Calculations on Fr3CuAg2Bi2 [P-1] (P-1 order with 33% unlike pairs) with PET-MAD-S 1.6 (machine-learned potential) yield a transverse speed of sound in a polycrystal of 0.903 km/s and an elastic Debye temperature of 89.11 K.
Calculations on CdSnAsP [#1] with PET-OMat-S (machine-learned potential) yield a transverse speed of sound in a polycrystal of 2.223 km/s and an elastic Debye temperature of 243.4 K.
Calculations on AgPd₂Zn intermetallic [#123] (started as Cmmm) with HSE06 yield a transverse speed of sound in a polycrystal of 1.921 km/s and an elastic Debye temperature of 259.6 K.
Calculations on Sc2GeSe4 [P1] (P1 order with 61% unlike pairs) with PET-OMat-S (machine-learned potential) yield a transverse speed of sound in a polycrystal of 2.355 km/s and an elastic Debye temperature of 268.0 K.
With PET-OMat-S (machine-learned potential), we obtain for Cs₂NaLi₂Br₅ (cesium sodium lithium bromide) [#1] (P1 order) a transverse speed of sound in a polycrystal of 1.288 km/s and an elastic Debye temperature of 131.6 K.
With PET-OMat-S (machine-learned potential), we obtain for Zn₄TeSSe₂ [#8] a transverse speed of sound in a polycrystal of 2.261 km/s and an elastic Debye temperature of 259.9 K.
With PET-OMat-S (machine-learned potential), we obtain for ScMo₂AlIn₃ intermetallic [#65] (Cmmm order with 50% unlike pairs) a transverse speed of sound in a polycrystal of 2.888 km/s and an elastic Debye temperature of 355.8 K.
Calculations on NbPt2Ni [I4/mmm] (on the lattice of HfPt2Ni) with PBEsol yield a transverse speed of sound in a polycrystal of 2.619 km/s and an elastic Debye temperature of 353.7 K.
Calculations on Sc₄PSeS₂ [#74] (Imma order with 62% unlike pairs) with PET-OMat-S (machine-learned potential) yield a transverse speed of sound in a polycrystal of 3.584 km/s and an elastic Debye temperature of 446.0 K.
With PBEsol, we obtain for Li₃PSSe₃ [#8] a transverse speed of sound in a polycrystal of 1.725 km/s and an elastic Debye temperature of 207.7 K.
Calculations on VPd₅Si (vanadium palladium silicide) [#123] (on the lattice of TiPd5Si) with PBEsol yield a transverse speed of sound in a polycrystal of 2.821 km/s and an elastic Debye temperature of 384.0 K.
Calculations on UCu2Si2 [I4/mmm] with PBEsol yield a transverse speed of sound in a polycrystal of 2.908 km/s and an elastic Debye temperature of 389.7 K.
Calculations on VPt₃ intermetallic [#59] with HSE06 yield a transverse speed of sound in a polycrystal of 2.033 km/s and an elastic Debye temperature of 280.3 K.
Calculations on Mo₄IrCoSi₂ (molybdenum iridium cobalt silicide) [#115] with r²SCAN yield a transverse speed of sound in a polycrystal of 2.596 km/s and an elastic Debye temperature of 362.2 K.
With r²SCAN, we obtain for Sc2FeZn4Ge2 [I4/mmm] (on the lattice of Sc2FeAl4Ge2) a transverse speed of sound in a polycrystal of 2.818 km/s and an elastic Debye temperature of 363.8 K.
With r²SCAN, we obtain for IrNi₃Cu₂ intermetallic [#164] a transverse speed of sound in a polycrystal of 2.662 km/s and an elastic Debye temperature of 392.5 K.
With r²SCAN, we obtain for Ni₃FePt₄ intermetallic [#123] a transverse speed of sound in a polycrystal of 2.484 km/s and an elastic Debye temperature of 349.1 K.
Calculations on FrK2AgAu2Sb2 [C2/m] with PBEsol yield a transverse speed of sound in a polycrystal of 1.310 km/s and an elastic Debye temperature of 137.6 K.
With SevenNet-0 (machine-learned potential), we obtain for AgCuHgSnSe₄ [#40] a transverse speed of sound in a polycrystal of 1.011 km/s and an elastic Debye temperature of 113.5 K.
With PBEsol, we obtain for Zn₂AlNO₂ [#36] a transverse speed of sound in a polycrystal of 3.506 km/s and an elastic Debye temperature of 521.4 K.
Calculations on Sr₄Sb₂S [#139] with r²SCAN yield a transverse speed of sound in a polycrystal of 2.211 km/s and an elastic Debye temperature of 219.7 K.
With PBEsol, we obtain for Ni4Au3 [I4/mmm] (spins ferromagnetic) a transverse speed of sound in a polycrystal of 1.715 km/s and an elastic Debye temperature of 244.0 K.
With PBEsol, we obtain for ZrPdSi [P63mc] a transverse speed of sound in a polycrystal of 3.161 km/s and an elastic Debye temperature of 411.4 K.
With PBEsol, we obtain for Cs₂GaH₄F [#123] a transverse speed of sound in a polycrystal of 1.849 km/s and an elastic Debye temperature of 226.6 K.